First-principles data

## Y2CuAl7 (P4mm), neutral Al vacancy (site 2 of 5), 30-atom cell
DFT (r2SCAN) results
avg. 1NN radial relaxation around the defect (+ outward, − inward): -0.197 angstrom
largest host-atom relaxation distance: 0.424 angstrom

## Hf5Ru6Sn(001) surface (Immm), 20.4 Å film
DFT (r2SCAN) results
work function Φ: 4.4 eV